Calculated properties

When TaNbRu3 (Cmcm) is calculated with r2SCAN-L (remark: doubtful: it includes the strain energy of another functional's geometry), the mixing energy relative to Ta2Ru3 and Nb2Ru3 in the I4/mmm structure is -0.061 meV per atom.